Calculated properties

1. [Ni(NH$_{2}$OH)(H$_{2}$O)$_{5}$]²⁺ complex in water, octahedral, triplet, ligand bound by 1 amine N, protonated at O on N; ligand, in any protonation state: hydroxylamine: B3LYP-D4/C-PCM with no outer waters bond length d(Ni–N) to the amine donor 2.086 Å, length of the shortest Ni–OH₂ bond 2.092 Å, largest Ni–O$_{w}$ bond distance 2.100 Å